{"compound": "antipolar orthorhombic (Pbca) Hf0.5Zr0.5O2 doped with 12.5 cat.% Ti", "system": "film constrained in plane to the (111) net of the polar phase, biaxially strained by 0%, own lowest-energy orientation, alloy modeled by one Hf14Zr14Ti4O64 SQS", "method": "HSE06 on r²SCAN+rVV10 geometries", "remark": "not checked against measurements", "computed band gap (counting any defect levels) [eV]": 4.57}
{"compound": "rearranged form of amorphous InGaZnO4 with OH, then modified (OH replaced by F: 6.9 per nm²)", "system": "recoil ejection of GaF from the surface, kick along the outward normal to the group GaF as a whole with ligands that it shared with its neighbours, which has 3 Ga-O, 1 Ga-F and 1 F-In bonds to the surface and whose Ga lies 1.70 Å below the highest atom, 1.16 nm² cell at 0 K, one trajectory after a recoil of 14.17 eV, the departing fragment being the kicked atoms with any ligands that hung on them, less any that have broken away", "method": "r²SCAN molecular dynamics", "remark": "a learned potential made the glass", "kinetic energy of the departing fragment along the normal (at 96.14 fs) [eV]": 2.15, "kinetic energy of the departing fragment along the normal (at 120.14 fs) [eV]": 1.97, "kinetic energy of the departing fragment along the normal (at 146.6 fs) [eV]": 1.45, "kinetic energy of the departing fragment along the normal (at 180.91 fs) [eV]": 1.09, "kinetic energy of the departing fragment along the normal (at 218.61 fs) [eV]": 0.67, "kinetic energy of the departing fragment along the normal (at 260.04 fs) [eV]": 0.67}
{"compound": "NH2/NH-terminated β-Si3N4(0001) (6.0 NH2 nm⁻², 6.0 NH nm⁻²)", "system": "band of the Si-N stretch of NH2 bonded to Hf and Si (one mode per cell) at the reacting site after the step N-Hf(NH2)(NMe2)2* + NH3 → N-Hf(NH2)2(NMe2)* + HNMe2 (earlier: Hf(NMe2)4 binds at N-H and loses NMe2 as HNMe2, then NH3 replaces the grafted group's NMe2 with NH2, releasing HNMe2), 1.5 nm² surface cell", "method": "r²SCAN+rVV10", "remark": "such values missed their lab check in r2SCAN+rVV10; the product may have lower forms", "harmonic wavenumber [cm-1]": 797, "harmonic wavenumber with D in place of H [cm-1]": 775}
{"compound": "As substituting for Si at the coincidence interface of tetragonal MoSi2(110) with N-terminated wurtzite AlN(000-1)", "system": "substituting on the most compressed Si site, one solute atom per 0.71 nm², matched at 4:9 surface cells, rotated by 0.1°, AlN strained by -2.8% and -3.1%", "method": "DFT (r2SCAN)", "remark": "not checked against measurements; an idealized interface, with no sites tried inside the AlN", "segregation energy from a substitutional site in bulk MoSi2 (negative if bound) [eV]": -0.19}
{"compound": "zinc-blende GeSi", "space_group": "F-43m", "system": "Co on Si's site, ordered model, neutral, 1 unpaired electron", "method": "PBEsol (partly with r²SCAN force constants) + T-matrix and Boltzmann transport", "remark": "the same calculation in r2SCAN missed its lab check; leaves out scattering by the defect's spin or reorientation; rough, as its electronic state depends on the k-points; the real, disordered material conducts heat much less well", "lattice thermal conductivity at 300 K (1e17 defects/cm³) [W/(m K)]": 107, "lattice thermal conductivity at 300 K (1e18 defects/cm³) [W/(m K)]": 96.5, "lattice thermal conductivity at 300 K (1e19 defects/cm³) [W/(m K)]": 67.5, "lattice thermal conductivity at 300 K (1e20 defects/cm³) [W/(m K)]": 30.7}
{"compound": "wurtzite gallium(III) nitride", "space_group": "P6_3mc, No. 186", "system": "Sn_Ga-Ca_Ga, charge +1, spin 1/2, about C1 symmetry, nucleus: Ga with 4 N at 1.92 to 1.96 Å, 1.96 Å from the atom with the most spin", "method": "hybrid DFT (HSE06)", "quadrupole coupling eQVzz/h of ⁶⁹Ga [MHz]": 22.1, "field-gradient asymmetry η": 0.35, "net spin on the atom (in its Voronoi cell) [electrons]": -0.008, "net s spin on the atom (in its PAW sphere) [electrons]": -0.005, "net p spin on the atom (in its PAW sphere) [electrons]": -0.011, "net d spin on the atom (in its PAW sphere) [electrons]": 0.008}
{"compound": "gas-phase dissociative ionization e⁻ + CrO2(NEtMe)2 → CrO(NEtMe)2 + O⁺ + 2 e⁻", "method": "B2GP-PLYP-D3(BJ)//ωB97X-D3(BJ)", "remark": "not checked against measurements; the double hybrid and the other functionals disagree; spin-contaminated", "thermochemical threshold energy at 0 K [eV]": 20.41}
{"compound": "monoclinic zirconium oxide", "system": "Sc_Zr-N_O, charge -1, spin 1/2, on the O site with 4 Zr at a mean 2.21 Å, about C1 symmetry, nucleus: Sc with 6 O at 2.03 to 2.26 Å and 1 N at 2.56 Å, part of the defect, 2.56 Å from the atom with the most spin", "method": "PBEsol on HSE06 geometries", "remark": "not checked against measurements; this charge is never the stable one", "quadrupole coupling eQVzz/h of ⁴⁵Sc [MHz]": -12.2}
{"compound": "one F atom on free-standing monolayer h-BN with a 21.8° tilt boundary of pentagons and heptagons, with N-N bonds", "system": "the relaxed defect's two sides differ, and one is called the upper", "method": "r²SCAN+rVV10", "remark": "r2SCAN+rVV10 missed the one such barrier measured; bonds of the sheet break open; the atom probably desorbs more easily than it passes", "barrier to pass through the sheet from where it lands (from above) [eV]": 4.04, "barrier to pass through the sheet from where it lands (from below) [eV]": 4.26}
{"compound": "reaction cyclo[CH(Si)CHCHCHCH]* → (Cp)* + Si* on Si-terminated HfSi(210) (axes b < c < a)", "method": "r²SCAN+rVV10//rev-vdW-DF2", "remark": "the same calculation in rev-vdW-DF2 missed its lab check; the barrier may be too low, as DFT didn't follow the whole path", "activation barrier from the adsorbed reactant [eV]": 0.27}
{"compound": "amorphous Ga-Zn oxide (Ga:Zn = 1:2)", "system": "Zn atom (bonded to 4 O and 1 H; to 4 O without the defect; 1.90 Å from the defect) at interstitial H (charge -1; as H on metal; nearest metals Zn at 1.7 Å, Zn at 1.8 Å, Zn at 1.9 Å, Zn at 2.6 Å and Zn at 3.3 Å)", "method": "HSE06 on r²SCAN geometries", "remark": "such values missed their lab check; a learned potential made the glass; usually not the lowest form at this charge", "quadrupole coupling C_Q of ⁶⁷Zn [MHz]": 14.7}
{"compound": "aqueous oxidation of the Si-H bond of SiH3-H by peracetic acid with HF", "system": "one-step oxidation by 1 molar preassociated etchant with 3 added explicit waters", "method": "r²SCAN-D4/SMD//B3LYP-D4", "remark": "this method missed its lab check", "Gibbs energy barrier at 25 °C (largest rise from the reactants or any minimum reached first) [kJ/mol]": 84.9, "log10 of the Eyring rate per bond in s⁻¹ (25 °C, 1 mol/L of preassociated etchant)": -2.1}
{"compound": "amorphous Ga-Zn oxide (Ga:Zn = 1:1)", "system": "O atom (neighbours Ga at 1.81 Å (which has 4 O), Ga at 1.93 Å (5 O), Zn at 1.94 Å (4 O)), defect-free, quenched sample 2, 1 eV broadening, energy scale calibrated to ZnO's measured peak", "method": "LAK with a full core hole on r²SCAN geometries", "remark": "such values missed their lab check; a learned potential made the glass", "onset of the O K-edge absorption (where the cross-section reaches 0.25 Mb) [eV]": 532.25, "centroid of the O K-edge absorption (over 528 to 548 eV) [eV]": 538.76, "peak energy of the O K-edge absorption (1st of 2 peaks) [eV]": 534.5, "peak energy of the O K-edge absorption (2nd of 2 peaks) [eV]": 537.4}
{"compound": "bare Ru(0001)", "system": "band of the torsion of CH3 bonded to three Ru (one mode per cell) at the reacting site after the step OMe* → O* + CH3* (earlier: OMe is adsorbed alone), 1.0 nm² cell", "method": "r²SCAN+rVV10", "remark": "not checked against measurements; the product may have lower forms", "infrared intensity (per cell, field normal to the surface) [km/mol]": 0.0}
{"compound": "homogeneous gas-phase protolytic reaction between SiH2Cl2 and CH3SH producing SiH2ClSCH3 and HCl", "method": "transition-state theory with Eckart tunneling on r²SCAN-D4//ωB97X-D3(BJ)", "remark": "the same calculation in ωB97M-V missed its lab check on rates; part of the path wasn't followed, so the barrier may be higher", "log10 of the rate constant in cm³ molecule⁻¹ s⁻¹ (100 °C, high-pressure limit)": -25.5, "log10 of the rate constant in cm³ molecule⁻¹ s⁻¹ (200 °C, high-pressure limit)": -23.1, "log10 of the rate constant in cm³ molecule⁻¹ s⁻¹ (300 °C, high-pressure limit)": -21.5, "log10 of the rate constant in cm³ molecule⁻¹ s⁻¹ (400 °C, high-pressure limit)": -20.4}
{"compound": "amorphous Ga-Zn oxide (Ga:Zn = 2:1)", "system": "O atom (of those within 4 Å) whose 1s level changes most at interstitial H (charge -1)", "method": "DFT (r2SCAN)", "remark": "such values missed their lab check; a learned potential made the glass; some sites include a lasting rearrangement of the glass; most sites probably have a lower form", "size of the quadrupole coupling C_Q of ¹⁷O (mean over 32 sites) [MHz]": 4.39, "size of the quadrupole coupling C_Q of ¹⁷O (lowest of 32 sites) [MHz]": 2.11, "size of the quadrupole coupling C_Q of ¹⁷O (highest of 32 sites) [MHz]": 6.39, "scatter (1σ) of the size of the quadrupole coupling C_Q of ¹⁷O (over 32 sites) [MHz]": 1.27, "size of the quadrupole coupling C_Q of ¹⁷O (mean over the 14 sites where it's bonded to 2 Ga and 1 Zn) [MHz]": 4.80, "size of the quadrupole coupling C_Q of ¹⁷O (mean over the 4 sites where it's bonded to 2 Ga and 2 Zn) [MHz]": 2.60}